First-principles data

cubic zinc-blende Zn0.67Mg0.33O with In substituted on 8.33% of the cation sites and 4.17% of the cation sites left vacant for charge compensation, stress-free, one quasi-random Zn26Mg16In4O48 cell; DFT-r2SCAN (remark: the same calculation in HSE06 missed its lab check); computed bandgap energy (counting any defect levels): 1.4 eV
wurtzite AlN with Mg on 16.7% of the cation sites and Hf on 16.7% of the cation sites, (0001) film at +1% biaxial strain, one quasi-random Al32Mg8Hf8N48 cell, lowest unconstrained path found for polarization reversal in 48 formula units; HSE06 on r²SCAN+rVV10 geometries; computed bandgap energy (at the transition state): 3.2 eV
HfO2:(Ca,W) in the polar Pca2₁ phase, on 3.12% and 3.12% of cation sites respectively, stress-free, one quasi-random Hf30CaWO64 cell, lowest unconstrained path found for polarization reversal in 32 formula units; HSE06 on r²SCAN+rVV10 geometries; computed bandgap energy (at the transition state): 4.3 eV
P42/nmc tetragonal Hf0.5Zr0.5O2 containing 3.12% lanthanum and 3.12% phosphorus on the metal sites, stress-free, one quasi-random Hf15Zr15LaPO64 cell; r²SCAN+rVV10 (remark: not checked against measurements; the tetragonal cell is distorted, and is tetragonal only on average); computed bandgap energy (counting any defect levels): 4.7 eV